Simulation summary

With HSE, we obtain for Na3LiS4 (C222) a conduction-band effective mass of 0.61 m0.
Calculations on an isolated sheet of Ga2Te5 (Cmc21) (1 ML) with r²SCAN+D3(BJ) yield a conduction-band effective mass of 0.23 m0.
With WC, we obtain for Al2SiS (I-42d) a conduction-band effective mass of 0.33 m0.
With DFT-LDA, we obtain for Ca2MnI6 (R-3) (remark: doubtful) a conduction-band effective mass of 3.80 m0.
With HISS, we obtain for an isolated sheet of Sn4PtS3Se7 (Cm) (1 ML) (remark: doubtful) a conduction-band effective mass of 0.41 m0.
With r²SCAN, we obtain for BeCdHg3S5 (P1) a conduction-band effective mass of 0.12 m0.
With GGA-PBEsol, we obtain for BaPbCa2SbBiS (I4mm) a conduction-band effective mass of 0.28 m0.
With GGA-PBEsol, we obtain for Mg2Cd8S6TeSe3 (Pm) a conduction-band effective mass of 0.11 m0.